We ran DFT (r2SCAN) on Cs$_{2}$In$_{2}$Mn$_{2}$O$_{7}$ (space group P$\bar{3}$1m) and found that its calculated band gap on the k-point mesh, which may exceed the true gap (0 if below 0.1 eV) is 0.00 eV.
We ran DFT-PBE on AlMnNd$_{3}$S$_{7}$ (space group P6$_{3}$) (remark: 4f levels left out) and found that its calculated band gap on the k-point mesh, which may exceed the true gap (0 if below 0.1 eV) is 1.15 eV.
When F$_{6}$O$_{2}$TlV$_{3}$ (space group P2$_{1}$/c) is calculated with DFT (r2SCAN), the calculated band gap on the k-point mesh, which may exceed the true gap (0 if below 0.1 eV) is 0.30 eV.
We ran PBE+U on F$_{2}$Li$_{2}$NiO (space group P4/nmm) and found that its calculated band gap on the k-point mesh, which may exceed the true gap (0 if below 0.1 eV) is 3.89 eV.